First-principles data

| Formula | Case | Method | Remark | Result |
|---|---|---|---|---|
| pseudomorphic Ir on Rh(111) | 1 monolayer | r2SCAN+rVV10 | the slab's magnetism may be an artefact | surface work function 5.62 eV; minimum first-layer–substrate Rh distance 2.66 angstrom; Bader charge per atom in the first layer -0.09 e; top-layer spin magnetic moment per atom (Hirshfeld, absolute value) 0.00 Bohr magnetons; surface-layer d-band centre with respect to the Fermi level -2.33 eV |
| SF₆ adsorbed on clean cubic TaN(100) (distorted) | coverage 0.65 per nm², reacted: split into SF2 (on Ta) and 4 × F (on Ta), 4 S-F bonds opened | vdW-DF2 | the same calculation in r2SCAN+rVV10 missed its lab check; the clean slab has a lower form in this method; the thin slab distorts; the surface is metastable, as it has a lower form | reactive adsorption energy relative to the gas-phase molecule (negative = exothermic) -12.49 eV |